First-principles data

amorphous multicomponent oxide with In, Ga and Zn cations in a mole ratio of 2:1:3, Zn atom (neighbours O at 1.96, 1.97 and 1.98 Å; H at 1.64 Å; nearest metal Zn at 2.73 Å; 1.64 Å from the defect) at an O vacancy holding two H (charge 0; as two H on metals; the missing O was bonded to 1 Ga and 3 Zn; nearest metals Zn at 1.9 Å, Zn at 2.0 Å, Zn at 2.5 Å, Ga at 3.2 Å and Zn at 3.3 Å) by r2SCAN (remark: not checked against measurements; a learned potential made the glass; with the core hole its sign may differ) → initial-state contribution to the Zn 1s binding energy shift from the average over Zn atoms in the defect-free film 0.25 eV, Zn 1s BE shift (initial state only, same atom, defective minus pristine) 0.59 eV
Si in Fd-3m, Li on an interstitial site at the Shockley partial with a 30° angle between Burgers vector and dislocation line, Burgers vector 1/6⟨112⟩, line along ⟨110⟩, glide plane (111), core structure: glide set, with its core atoms paired along the line, one defect per 15.4 Å of line by HSE06 on r2SCAN geometries (remark: the same calculation in r2SCAN missed its lab check) → defect–dislocation interaction energy at defect charge q = +1, with attraction counted as positive 0.44 eV
F-terminated m-ZrO2(-111) (18.0 F nm⁻²), ligand transfer F* + Si(CH3)3(NMe2) → NMe2* + SiF(CH3)3, which hands NMe2 to a top Zr atom (originally bonded to 5 F and 3 O), surface unit cell of 1.33 nm² by r2SCAN+rVV10 (remark: the starting site has a lower form; the surface is metastable, as it has a lower form) → QTAIM charge of the reacting Zr atom in the transition state 2.73 e, QTAIM charge of the reacting F atom in the transition state -0.82 e, QTAIM charge of the reacting Si atom in the transition state 2.96 e, QTAIM charge of the reacting N atom in the transition state -1.26 e
elementary step SiH3Cl* → SiH3* + Cl* on the Si-terminated (111) surface of NiSi2 at a preadsorbed Si coverage of 15.6 nm⁻², 1.15 nm² surface supercell by harmonic transition-state theory on r2SCAN+rVV10//rev-vdW-DF2 (remark: the same calculation in rev-vdW-DF2 missed its lab check on clean surfaces' barriers) → decadic logarithm of the forward rate coefficient in s⁻¹ at 200 °C 3.9, decadic logarithm of the forward rate coefficient in s⁻¹ at 300 °C 5.4, decadic logarithm of the forward rate coefficient in s⁻¹ at 400 °C 6.3, log10 of the reactive sticking probability at 300 °C -7.3